| compound | symmetry | system | experimental value | theory | remark | result |
|---|---|---|---|---|---|---|
| Hg4Cd2Se3S3 | No. 1 | - | - | PET-MAD-S 1.6 (machine-learned potential) | - | average volume per atom 27.6 Å3/atom |
| TiSn2O6 | P-31c | - | - | MACE-MPA-0 (machine-learned potential) | - | formation energy from the elements -2.18 eV per atom |
| Zn4S3Te | No. 160 | external pressure of 4 GPa | - | PBE0 | - | theoretical E_g (direct) 1.953 eV |
| Hf3Sc2YN6 | No. 12 | - | - | PET-OMAD-S (machine-learned potential) | - | Voigt–Reuss–Hill shear modulus 157.9 GPa; modulus of elasticity (Hill average) 384.1 GPa; ν_VRH 0.216; polycrystalline P-wave velocity 6.799 km s⁻¹; aggregate shear-wave velocity V_S 4.093 km s⁻¹; Debye temperature Θ_D from the average sound velocity 593.3 K |
| ScHf2N | No. 194 | - | - | DFT (PBEsol) | - | average volume per atom 17.2 Å3/atom |
| C16H8S3 | No. 19 | - | - | rVV10 | doubtful: the cell isn't fully relaxed | formation energy from the elements -0.02 eV per atom |
| Al2CuCoAg2Ti2 | No. 115 | - | - | DFT (PBEsol) | - | theoretical density 7.031 g/cm3; average nearest-neighbor distance 2.636 angstrom; length of lattice vector a 4.331 angstrom; c-axis length 6.143 angstrom; ⟨d⟩ from the Ag site to its 8 NNs 2.655 angstrom |
| CdSe | R-3m | on the lattice of CdTe | unstrained CdSe (phase not stated): electron mass 0.13 m_e (300 K, zincblende and wurtzite not distinguished) | PBEsol+D3 | - | electron effective mass m* 0.07 m_e |